At the LAK on r²SCAN geometries level, an O atom (bonded to 2 In and 1 Zn; 2.00 Å from the defect) at interstitial H (charge -1; as a hydroxyl; nearest metals Ga at 2.4 Å, In at 2.4 Å, Zn at 2.4 Å, In at 2.7 Å and Ga at 3.4 Å) in a-InGaZnO$_4$ obtained at a quenching rate of 3 K ps⁻¹ (remark: such values missed their lab check; a learned potential made the glass; metals trap two of the electrons, and in HSE06 such forms are almost never as stable as charge +1; includes a lasting rearrangement of the glass) shows a quadrupole coupling C_Q of ¹⁷O of 4.98 MHz.